DFT results

Q: What does LDA give for sphalerite-structure Al0.67Sc0.33N:(Ca,Ti) with 2.08 at.% Ca and 2.08 at.% Ti relative to all cations (stress-free, one quasi-random Al30Sc16TiCaN48 cell) (remark: not checked against measurements)?
A: The lattice constant a is 4.516 Å.

Q: What does RPBE//rev-vdW-DF2 give for the reaction Al(Me-amd)(CH3)* → Al(CH3)* + Me-amd* on Al-terminated Ni2Al3(10-11) (Me-amd: N,N'-dimethylacetamidinate)?
A: The activation barrier from the adsorbed reactant is 0.57 eV.

Task: estimate the r²SCAN-D4/SMD//B3LYP-D4 result for HCl-induced Hf–O bond scission in HfF3-OSi(OH)3 (a cluster representing hafnium silicate) in water (3 further explicit waters, etchant at 1 mol/L, its parts already together, a path on which the metal first binds the new group) (remark: this method missed its lab check; includes the metal's uptake of water; the metal may hold too few waters; forms with a further bridge, which can be much lower, were left out).
Answer: Gibbs energy of the reactant complex relative to the separated reactants (25 °C) -77.2 kJ/mol, Gibbs energy of the first transition state relative to the separated reactants (Hf-Cl forms, 25 °C) -35.6 kJ/mol, Gibbs energy of the first intermediate relative to the separated reactants (with the bond whole and a new group other than water on the metal, 25 °C) -64.1 kJ/mol, Gibbs energy of the second intermediate relative to the separated reactants (with the bond whole and a new group other than water on the metal, 25 °C) -66.1 kJ/mol and Gibbs energy of the third transition state relative to the separated reactants (Hf-O breaks, 25 °C) -45.7 kJ/mol

Q: What does rev-vdW-DF2 give for the reaction CNH2* → NH2* + C* on Al-terminated D023-ZrAl3(110) (remark: this method missed its lab check)?
A: The activation barrier from the adsorbed reactant is 0.65 eV.

Q: What does ωB97X-D3(BJ) give for the transition state of the gas-phase protolysis MoCp2Cl2 + HI → MoCpCl2I + CpH (singlet path, step 1 of 2)?
A: The Mo-C distance (bond that the reaction breaks) is 2.20 Å, the Mo-C Mayer bond order (bond that the reaction breaks) is 2.73, the H-I distance (bond that the reaction breaks) is 2.36 Å, the H-I Mayer bond order (bond that the reaction breaks) is 0.36, the Mo-I distance (bond that the reaction forms) is 4.16 Å and the Mo-I Mayer bond order (bond that the reaction forms) is 0.06.

Task: estimate the rev-vdW-DF2 result for the reaction Mo(CH2CHCH2)Cp(CO)2* → Mo(CH2CHCH)Cp(CO)2* + H* on Mo(110) precovered with 9.1 CO per nm² (1.75 nm² cell) (remark: this method missed its lab check on clean surfaces' barriers; any barrier to entering the layer is left out).
Answer: energy of the transition state relative to the gas-phase reactant -2.49 eV

Q: What does HSE06 give for O_i near the a-Hf0.5Zr0.5O2/a-SiO2 interface (1.2 Å into the amorphous Hf0.5Zr0.5O2 from interface 1, bonded to 3 Zr at charge +1, bonded to 3 Zr at charge -2) (remark: one site in one model; the defect moves or rebonds away from this site)?
A: The net spin moment (charge state +1) is 1 μB, the length of the O atom's shortest bond, to Zr (charge state +1) is 2.010 Å, the intrinsic atomic orbital (IAO) charge of the O atom (charge state +1) is -0.77 e and the largest Hirshfeld spin of one atom, on O (charge state +1) is 0.75 μB.

Q: What does HSE06 give for a defect pair of Hf incorporated on the Si sublattice and a Li interstitial defect in low quartz (silica) (charge 0, spin 1/2, about C2 symmetry, nucleus: Si with 4 O at 1.60 to 1.63 Å, 3.17 Å from the atom with the most spin, mean of 2 alike) (remark: this charge is never the stable one)?
A: The net spin on the atom (in its Voronoi cell) is 0.005 electrons.

Task: estimate the r2SCAN result for vacancy-mediated Be diffusion in tantalum carbide (Fm-3m) (on Ta's site, paired with a vacancy of Ta, rich limits set by the pure elements or spontaneous vacancies, ignoring other compounds) (remark: this method missed its lab check; the lowest pair isn't fully relaxed; diffusion in real samples may be far faster).
Answer: activation energy of diffusion with equilibrium vacancies (Ta-rich) 6.85 eV and activation energy of diffusion with equilibrium vacancies (C-rich) 6.22 eV

Task: estimate the HSE06-D3(BJ) result for the band of the C-H stretch of CH3 bonded to N (the 5th highest in wavenumber of 6 such; one mode per cell) at the reacting site after the step Hf(NMe2)4 → Hf(NMe2)3* + NMe2* on bare (10-10) facet of AlN (0.9 nm² cell) (remark: the product may have lower forms).
Answer: harmonic wavenumber 2941 cm-1

Q: What does r2SCAN give for interstitially incorporated Ta in amorphous Ti35Al15N50 (relaxed from the largest voids, mean over sites) (remark: this method missed its lab check; a learned potential made the glass; single hops understate the barrier to diffusion)?
A: The barrier of the easiest single hop is 2.20 eV and the solution energy at the easiest hop's saddle (against bulk Ta) is 2.60 eV.

Q: What does r²SCAN+rVV10 give for the ligand transfer F* + SiHCl(CH3)2 → H* + SiFCl(CH3)2, which hands H to a top Hf atom (originally bonded to 6 F) on HfF4(100) (1.52 nm² cell)?
A: The length of the new H-Hf bond in the product is 1.82 Å.

Q: What does HSE06 give for Te incorporated on the O sublattice in monoclinic gallium oxide (charge +1, spin 1/2, on the O site with 3 Ga at a mean 1.91 Å, about Cs symmetry, nucleus: Te with 4 Ga at 2.51 to 3.11 Å and 2 O at 2.74 Å, part of the defect and with the most spin) (remark: this charge is never the stable one)?
A: The net spin on the atom (in its Voronoi cell) is 0.559 electrons, the net s spin on the atom (in its PAW sphere) is 0.021 electrons, the net p spin on the atom (in its PAW sphere) is 0.494 electrons and the net d spin on the atom (in its PAW sphere) is 0.002 electrons.

Q: What does r²SCAN+rVV10 give for the reaction F(g) → F(surface) on bare Ag(100) following fluorine adsorption, 0.8 × 10¹⁴ cm⁻² F added (1.33 nm² cell) (remark: this method missed its lab check)?
A: The mean reaction energy (from zero up to this coverage) is -3.91 eV.

Q: What does ωB97M-V/SMD//B3LYP-D4 with 12 explicit outer waters give for the aqueous species Mn(C2H5O7P2)(OH)(H2O)3⁻ (octahedral, quintet, ligand bound by 2 phosphoryl O, protonated at alcohol O and phosphoryl O; ligand, in any protonation state: 1-hydroxyethane-1,1-diphosphonate)?
A: The total intrinsic atomic orbital charge on the outer waters is -0.16 e.

Task: estimate the TASK result for N_O near the a-Al2O3/a-InGaZnO4 interface (2.6 Å into the amorphous Al2O3 from interface 2, at a site bonded to 2 Al) (remark: one site in one model; the glass itself may hold the carrier; its depth differs with its charge; the same calculation in HSE06 missed its lab check).
Answer: transition level above valence band of amorphous InGaZnO4 (+1/0) 0.92 eV

Q: What does r2SCAN give for an In atom (neighbours O at 2.10, 2.10, 2.16, 2.17, 2.21 and 2.45 Å; nearest metal Ga at 3.06 Å; 5.3 Å from the defect) at an O vacancy with one H 4.1 Å away (charge 0; as H on metal; the missing O was bonded to 2 In, 1 Ga and 1 Zn; the metals nearest to the vacant site are In at 1.9 Å, In at 2.1 Å, Zn at 2.2 Å, Ga at 3.3 Å and Ga at 3.4 Å) in amorphous InGaZnO4 (remark: not checked against measurements; a learned potential made the glass; it may ionize in a larger cell; this method's Ga and In couplings were 30 to 70% too small in two measured radicals; the isotropic part lacks core polarization; this form is never the stable one in HSE06)?
A: The isotropic ¹¹⁵In hyperfine coupling is 127 MHz, the principal ¹¹⁵In hyperfine value (smallest in size) is 125 MHz, the principal ¹¹⁵In hyperfine value (middle in size) is 125 MHz and the principal ¹¹⁵In hyperfine value (largest in size) is 130 MHz.

Q: What does HISS give for Zn on Si's site near the interface of pseudomorphic Si0.75Ge0.25 on Si(001) (2.0 Å into the Si from interface 1, at a site bonded to 4 Si, Fermi level at the VBM of Si0.75Ge0.25, against hcp Zn and Si) (remark: one site in one model; a hybrid's energy for a metal is a doubtful reference; not checked against measurements)?
A: The formation energy (charge 0) is 2.63 eV, the formation energy (charge -1) is 2.71 eV and the formation energy (charge -2) is 3.27 eV.

Task: estimate the HSE06 ΔSCF on r²SCAN+rVV10 geometries result for a Zr atom (in C6H18N3Zr; bonded to 3 N, and to 3 O of the surface) of the adsorbed product of the step O-H* + Zr(NMe2)4 → O-Zr(NMe2)3* + HNMe2 on hydroxylated (0001) surface of hexagonal La2O3 with 10.0 OH groups per nm² (coverage 0.83 per nm²) (remark: not checked against measurements; one of several forms of this termination; the surface is metastable, as it has a lower form; the product may have lower forms; a little less sure, as it converged slowly; less sure for a transition metal in a compound).
Answer: core-level Zr 3d5/2 binding-energy shift (relative to Zr bonded to 4 N in gaseous Zr(NMe2)4) -1.28 eV

Task: estimate the PBEsol on r²SCAN geometries result for Y on Ti's site in amorphous TiB2 (mean over sites) (remark: not checked against measurements; a learned potential made the glass).
Answer: substitution energy (against bulk Y and bulk Ti) 1.70 eV

Q: What does r2SCAN give for B substituted at the Ru position in non-crystalline Ru72B28 (mean over sites) (remark: this method missed its lab check; a learned potential made the glass; some hops differ from the host atom's; only 2 sites gave a value; sites were chosen for an easy hop of the host's atom)?
A: The activation energy of the vacancy hop relative to Ru's own (barrier difference less binding) is 0.51 eV.

Q: What does B2GP-PLYP-D3(BJ)//ωB97X-D3(BJ) give for the gas-phase dissociative electron attachment e⁻ + PdF(hfac) → Pd(hfac) + F⁻ (hfac: hexafluoroacetylacetonato) (remark: not checked against measurements)?
A: The thermochemical threshold energy at 0 K is -0.28 eV.

Task: estimate the r²SCAN+rVV10 + transition-state theory with a kT/h prefactor result for V_O near the amorphous-Al2O3/ZnO(11-20) interface (3.8 Å into the ZnO from interface 1, total charge 0, reaction: the O vacancy + H2 → 2 H on its cations) (remark: one path at one site in one model; not checked against measurements).
Answer: log10 of the zero-point-corrected reverse rate per second (at 125 °C) -5.7 and log10 of the zero-point-corrected reverse rate per second (at 400 °C) 2.2

Q: What does r²SCAN+rVV10 give for a free-standing (110) film of 6 cation layers cut from rutile (P42/mnm) TiO2 (2×1 cell, bare, doped with 2 Y for Ti and 1 O vacancy per 38 Å² cell, dopants in the outermost cation layer) (remark: this method missed its lab check; includes a lasting rearrangement of the host)?
A: The segregation energy from the film's middle (negative if favorable) is -0.524 eV per Y.

Q: What does r²SCAN+rVV10 on r²SCAN geometries give for (01-12) cleavage of silicon carbide (P63mc) (4H polytype, a corrugated cut whose sides interlock by 0.10 Å, with C outermost on one side and Si on the other) (remark: not checked against measurements)?
A: The peak traction (in rigid separation, estimated at r2SCAN's peak opening) is 71.5 GPa.

Task: estimate the HSE06 on r²SCAN geometries result for a Zn atom (bonded to 4 O at 1.90 to 2.11 Å) in amorphous In-Ga-Zn oxide (In:Ga:Zn = 1:1:2) (defect-free, quenched sample 7) (remark: such values missed their lab check; a learned potential made the glass).
Answer: quadrupole coupling C_Q of ⁶⁷Zn 28.3 MHz

Q: What does r²SCAN on HSE06 geometries give for a defect pair of Cu incorporated on the Zn sublattice and In incorporated on the Zn sublattice in zinc oxide (charge +1, spin 1/2, about C1 symmetry, nucleus: O with 1 Cu at 1.91 Å and 3 Zn at 1.95 to 2.01 Å, 1.91 Å from the atom with the most spin) (remark: in a test radical the isotropic part was over 25% off the all-electron value)?
A: The isotropic ¹⁷O hyperfine coupling a is -21.7 MHz and the axial ¹⁷O hyperfine coupling b (A∥ = a + 2b) is -14.4 MHz.

Task: estimate the r2SCAN result for grain-boundary diffusion of Ta along the Σ11 (113)[1-10] symmetric tilt boundary of fcc Rh (remark: this method missed its lab check).
Answer: migration barrier of the pair of substitutional Ta and a vacancy on Rh sites (along [1-10]) 0.89 eV and migration barrier of the pair of substitutional Ta and a vacancy on Rh sites (along [33-2]) 1.93 eV

Task: estimate the HSE06-D3(BJ)//r²SCAN+rVV10 result for the etch step HCl(g) → Cl (on 2 Zr) + H (on 1 O), with the surface's O-Zr formed (HCl splitting its H-Cl bond, starting over Zr and O) on pristine monoclinic ZrO2(001) (1.07 nm² cell) (remark: not checked against measurements; the surface is metastable, as it has a lower form).
Answer: reaction energy (from the separated reactants to the product) -1.68 eV

Q: What does harmonic transition-state theory on optB88-vdW//rev-vdW-DF2 give for the dissociation of adsorbed ScBr3 into adsorbed ScBr2 and Br on CH3-precovered Al/Sc-terminated Al3Sc(111) (8.6 CH3/nm²) (1.16 nm² cell) (remark: the same calculation in rev-vdW-DF2 missed its lab check on clean surfaces' barriers; the barrier may be too high, as the path starts above the reactants' lowest state; the saddle has no imaginary mode on a rigid slab; may be too fast, as any rise to the separated fragments isn't counted)?
A: The log10 of the reaction probability per collision from the gas (300 °C, if the layer doesn't block it) is -7.8.

Q: What does rev-vdW-DF2 give for scission of surface-bound HCOOH into surface-bound HCO and OH on Ru(0001) predosed with F to 11.8 atoms/nm² (1.02 nm² cell) (remark: this method missed its lab check on clean surfaces' barriers; the barrier may be too high, as the path starts above the reactants' lowest state)?
A: The activation barrier from the adsorbed reactant is 2.03 eV, the reverse activation barrier from the separately adsorbed products is 0.44 eV, the energy of the transition state relative to the gas-phase reactant is 0.68 eV and the energy of the transition state less that on the clean surface, both relative to the gas is 1.26 eV.

Task: estimate the ωB97M-V//ωB97X-D3(BJ) result for the gas-phase dissociation Cr(CO)4(PMe3)⁺ → Cr(CO)4 + PMe3⁺ (remark: not checked against measurements; far from the other functionals; the double hybrid and the other functionals disagree; a ground state's spin is unsure).
Answer: dissociation energy at 0 K 3.14 eV